amorphous Al2O3 surface bearing 7.2 OH groups per nm², reaction [CH3S]* + MoCl5 → Cl* + [CH3S]MoCl4 at a full inhibitor layer of methanethiol (bound by MeSH + OH* → CH3S* + H2O; 4.5 per nm²), A = 1.11 nm² per cell by r²SCAN+rVV10 (remark: not checked against measurements; from a constrained structure, not a true saddle; one patch of a glass that a learned potential made; the products lie above the transition state; the slab has a lower form) => transition-state energy relative to the separated reactants -1.27 eV
bare Cu(111) surface, reaction HfCp(NMe2)3 → Hf(C5H5)(NMe2)2* + NMe2* (HfCp(NMe2)3 = (cyclopentadienyl)tris(dimethylamido)hafnium) at a full inhibitor layer of butylphosphonic acid (bound by BuPO3H2 → PC4H10O3* + ½ H2; 5.4 per nm²), A = 1.48 nm² per cell by rev-vdW-DF2//r²SCAN+rVV10 (remark: not checked against measurements; a surface atom is drawn up, over an unknown barrier; from a constrained structure, not a true saddle; its electronic state is in doubt; the inhibitors move aside, over an unknown barrier) => transition-state energy relative to the separated reactants 3.03 eV, activation barrier from the adsorbed state 3.52 eV, change in transition-state energy due to the inhibitor (inhibited − uninhibited, most favorable site on each) 3.22 eV
amorphous Si3N4 with 4.3 NH2 and 4.3 NH per nm², reaction C5H9O2* + H2 → tBuCOOH + H* at a full inhibitor layer of pivalic acid (bound by tBuCOOH + NH2* → C5H9O2* + NH3; 3.4 per nm²), 1.16 nm² cell by rev-vdW-DF2//r²SCAN+rVV10 (remark: r2SCAN+rVV10 missed its lab check on layers' densities and losses; a higher saddle may lie on the way; its edge-sharing tetrahedra may be unusually reactive; one patch of a glass that a learned potential made; the slab has a lower form) => transition-state energy relative to the separated reactants 1.78 eV, largest Ea from a path minimum 1.71 eV
amorphous SiO2 surface bearing 4.1 OH groups per nm², reaction O-[C3H9Si]* + HfCp2Me2 → O-Hf(C5H5)2Me* + [C3H9Si]Me (HfCp2Me2 = bis(cyclopentadienyl)dimethylhafnium) at a full inhibitor layer of (dimethylamino)trimethylsilane (bound by SiMe3(NMe2) + H* → SiC3H9* + C2H7N; 2.8 per nm²), less one molecule per cell,, A = 1.45 nm² per cell by rev-vdW-DF2//r²SCAN+rVV10 (remark: not checked against measurements; an unconfirmed saddle; one patch of a glass that a learned potential made; the slab has a lower form) => transition-state energy relative to the separated reactants 1.29 eV, activation barrier from the adsorbed state 2.00 eV
bare Mo(110), reaction Mo(MeCp)(CO)2(NO) → O* + C8H7MoNO2* (Mo(MeCp)(CO)2(NO) = dicarbonyl(methylcyclopentadienyl)(nitrosyl)molybdenum) at a full inhibitor layer of acetic acid (bound by AcOH → C2H3O* + O* + ½ H2; 3.9 per nm²), 1.54 nm² cell by optB88-vdW//r²SCAN+rVV10 (remark: not checked against measurements; from a constrained structure, not a true saddle) => transition-state energy relative to the separated reactants -1.67 eV, change in transition-state energy due to the inhibitor (inhibited − uninhibited, most favorable site on each) 4.32 eV
bare Ru(0001) surface, reaction [C6H13S]* + Hf(NMe2)4 → NMe2* + [C6H13S]Hf(NMe2)3 (Hf(NMe2)4 = tetrakis(dimethylamido)hafnium) at a full inhibitor layer of hexanethiol (bound by HexSH → C6H13S* + ½ H2; 5.7 per nm²), less one molecule per cell,, A = 1.57 nm² per cell by rev-vdW-DF2//r²SCAN+rVV10 (remark: not checked against measurements; from a constrained structure, not a true saddle) => transition-state energy relative to the separated reactants 4.61 eV, activation barrier from the adsorbed state 5.26 eV
amorphous HfO2 surface bearing 6.7 OH groups per nm², reaction O-[C3H9Si]* + Hf(MeCp)2Me2 → O-Hf(MeCp)2Me* + [C3H9Si]Me (Hf(MeCp)2Me2 = dimethylbis(methylcyclopentadienyl)hafnium) at a full inhibitor layer of (dimethylamino)trimethylsilane (bound by SiMe3(NMe2) + H* → SiC3H9* + C2H7N; 2.5 per nm²), A = 1.19 nm² per cell by HSE06-D3(BJ)//r²SCAN+rVV10 (remark: not checked against measurements; from a constrained structure, not a true saddle; one patch of a glass that a learned potential made) => transition-state energy relative to the separated reactants 2.94 eV, activation barrier from the adsorbed state 3.84 eV
hydrogenated amorphous silicon carbonitride (SiCN:H) with 39% H (modelled as Si36N22C28H54), reaction Si-C + H2S → Si-SH + H-C of one molecule with one Si-C bond, mean over 3 typical bonds by r²SCAN+rVV10 (remark: barely checked against measurements; the glass is a bond-switching model; probably about 0.2 eV too low, to judge by coupled cluster on molecules; many such bonds gave no path) => energy of the activated complex relative to the free gas and the bare glass 2.61 eV, activation energy Ea from the lowest-energy pre-reaction state at the bond 2.15 eV
amorphous hydrogenated silicon carbide (a-SiC:H) containing 42 at.% hydrogen (Si40C44H60 model), reaction Si-CH3 + HF → Si-F + CH4 of one molecule with one Si-CH3 bond, at one 1.89 Å bond picked for a low product, with the attacked Si bonded to 4 C, and the leaving C to 3 H and 1 Si at angles of 104°, 109° and 122° to the bond by r²SCAN+rVV10 (remark: barely checked against measurements; the glass is a bond-switching model; probably about 0.2 eV too low, to judge by coupled cluster on molecules) => energy of the activated complex relative to the free gas and the bare glass 1.42 eV, activation energy Ea from the lowest-energy pre-reaction state at the bond 1.87 eV
bare W(110), reaction [C2H3O2]* + HfCl4 → Cl* + [C2H3O2]HfCl3* at a full inhibitor layer of acetic acid (bound by AcOH → C2H3O2* + ½ H2; 7.4 per nm²), 1.48 nm² cell by optB88-vdW//r²SCAN+rVV10 (remark: not checked against measurements; an unconfirmed saddle) => transition-state energy relative to the separated reactants 1.96 eV, activation barrier from the adsorbed state 2.96 eV
amorphous TiO2 surface bearing 4.1 OH groups per nm², reaction Ru(tmm)(CO)3 → Ru(tmm)(CO)2* + CO (Ru(tmm)(CO)3 = tricarbonyl(trimethylenemethane)ruthenium) at a full inhibitor layer of (dimethylamino)trimethylsilane (bound by SiMe3(NMe2) + H* → SiC3H9* + C2H7N; 3.4 per nm²), less one molecule per cell,, A = 1.46 nm² per cell by rev-vdW-DF2//r²SCAN+rVV10 (remark: not checked against measurements; one patch of a glass that a learned potential made) => transition-state energy relative to the separated reactants 1.27 eV, activation barrier from the adsorbed state 1.79 eV, change in transition-state energy due to the inhibitor (inhibited − uninhibited, most favorable site on each) 0.21 eV, reaction energy from the separated reactants to the adsorbed products 0.83 eV, reaction energy including product desorption, relative to the separated reactants 0.98 eV
Al2SiO5 glass, reaction Al-O + HF → Al-F + H-O of one molecule with one Al-O bond, for a single site chosen for its low-energy transition state, bond length 1.72 Å, the Al under attack bound to 4 O and the departing O to 1 Si and 1 Al at 121° to that bond by r²SCAN+rVV10 (remark: barely checked against measurements; a learned potential made the glass; probably about 0.2 eV too low, to judge by coupled cluster on molecules; the search is unsure in glasses with a metal; the attacked bond doesn't fully break) => energy of the activated complex relative to the free gas and the bare glass -0.60 eV
pristine TiN(100), reaction Mo(cht)(CO)3 → C10H7MoO3* + H* (by C-H scission, on the surface's metal atoms; Mo(cht)(CO)3 = tricarbonyl(cycloheptatriene)molybdenum) at a full inhibitor layer of acetic acid (bound by AcOH → C2H3O2* + ½ H2; 5.6 per nm²), less one molecule per cell,, A = 1.78 nm² per cell by r²SCAN+rVV10 (remark: not checked against measurements) => transition-state energy relative to the separated reactants 1.17 eV, activation barrier from the adsorbed state 2.32 eV, change in transition-state energy due to the inhibitor (inhibited − uninhibited, most favorable site on each) 1.88 eV, reaction energy from the separated reactants to the adsorbed products 1.10 eV
amorphous WO3 with 4.1 × 10¹⁴ OH/cm² (model of W native oxide), reaction [C4H12NSi]H* + HfCl4 → [C4H12NSi]HfCl3* + HCl at a full inhibitor layer of bis(dimethylamino)dimethylsilane (bound by SiMe2(NMe2)2 + 2 H* → SiC4H13N* + C2H7N; 2.0 per nm²), A = 1.46 nm² per cell by ωB97M-V//r²SCAN+rVV10 (remark: not checked against measurements; from a constrained structure, not a true saddle; one patch of a glass that a learned potential made; other bonds change too; the products lie above the transition state; the reference layer relaxed to a lower form) => transition-state energy relative to the separated reactants -0.11 eV
amorphous Si2N2O, reaction Si-O + H2O → Si-OH + H-O of one molecule with one Si-O bond, at one 1.61 Å bond picked as typical, with the attacked Si bonded to 3 O and 1 N, and the leaving O to 2 Si at an angle of 122° to the bond by rev-vdW-DF2 on r²SCAN+rVV10 geometries (remark: barely checked against measurements; a learned potential made the glass; probably about 0.2 eV too low, to judge by coupled cluster on molecules; the attacked bond doesn't fully break) => energy of the activated complex relative to the free gas and the bare glass 2.30 eV, activation energy Ea from the lowest-energy pre-reaction state at the bond 2.39 eV
Si(100)-(2×1):Cl with one Cl on each dimer atom, etch step Cl(g) → Cl (on its neighbour Si), with the surface's Ge-Si (the named bond) parted (the first reaction of Cl• near the Ge-Si dimer bond of (*Si)2(*SiCl)GeCl; Ge in place of the reacting Si atom), surface area of 1.18 nm² per cell by HSE06-D3(BJ)//r²SCAN+rVV10 (remark: this method missed its lab check on barriers; another bond may react more easily; its electronic state is in doubt; semilocal DFT tends to lower or remove radicals' barriers; the etchant has already bound at the start; the path was followed in a higher electronic state; the saddle may be that of another motion; without the halogen atom's spin-orbit coupling) => transition-state energy relative to the separated reactants -0.72 eV